When rhombohedral PbSn₃S₄ (R3̄m, rhombohedral) is calculated with PBE, the mean atomic volume is 25.5 Å^3/atom.